Calculated properties

With r2SCAN+rVV10, we obtain for monoclinic HfF4·3H2O (P21/c, #14) an energy spacing of the two uppermost valence bands of 0.00 eV. With r2SCAN+rVV10, we obtain for cubic Cs3SbSe3 (P213, #198) an energy spacing of the two uppermost valence bands of 0.00 eV. With r2SCAN+rVV10, we obtain for rhombohedral CsRb2Au3P2 (R-3m, #166) an energy spacing of the two uppermost valence bands of 0.23 eV. Calculations on orthorhombic ZnSb2O(PO4)2 (P212121, #19) with DFT (r2SCAN) yield an energy spacing of the two uppermost valence bands of 0.00 eV. Calculations on hexagonal cadmium oxide (P63/mmc, #194) with DFT (r2SCAN) yield an energy spacing of the two uppermost valence bands of 0.00 eV. Calculations on triclinic lanthanum borate (P-1, #2) with DFT (r2SCAN) yield an energy spacing of the two uppermost valence bands of 0.02 eV. Calculations on orthorhombic LiPbPO4 (Pna21, #33) with DFT (r2SCAN) yield an energy spacing of the two uppermost valence bands of 0.00 eV. With DFT (r2SCAN), we obtain for monoclinic Li5CuS3 (C2/c, #15) an energy spacing of the two uppermost valence bands of 0.02 eV.